Calculated properties

molecular O₂ trapped interstitially in an amorphous In/Ga/Zn oxide, In:Ga:Zn = 3:2:1, mean of void-adjacent sites
functional: DD-PBE0
remark: a learned potential made the glass; not checked against measurements; it may sooner change its charge at most sites; a lower hop is often missed; one hop doesn't show how mobile it is; the sites that gave a value needn't be typical
lowest single-hop migration barrier of O₂ in charge state 0: 1.93 eV

H at an O vacancy site in amorphous In Si oxide with In and Si in the atomic ratio 14:1, site-averaged
functional: HSE
remark: a learned potential made the glass; not checked against measurements; in r2SCAN it would probably ionise first at some sites
ΔE‡ of the lowest-barrier hop from H on metal to hydroxyl, defect charge +1: 1.06 eV
min. hopping barrier (single hop), H moving among metals, charge state +1: 1.48 eV

interstitial oxygen in low-density amorphous InGaZnO₄ (5.24 g/cm³), site-averaged
functional: DD-PBE0
remark: a learned potential made the glass; not checked against measurements; it may sooner change its charge at some sites; a lower hop is often missed; the sites that gave a value needn't be typical
lowest single-hop barrier (charge -2, the spare oxide ion moves on): 0.93 eV

fluorine interstitial (F_i) in a-In-Ga-Zn-O with In:Ga:Zn = 1:4:1, site-averaged
functional: HSE06 (relaxed in HSE06)
remark: a learned potential made the glass; not checked against measurements; a lower hop is often missed; one hop doesn't show how mobile it is
minimum migration barrier for a single F hop in the -1 charge state: 1.11 eV